Computed values

W2MoTeS3Se2, sheet; r2SCAN meta-GGA; energy of mixing from W2MoS4Se2 and W2MoTe4Se2 as such sheets 5.599 meV/atom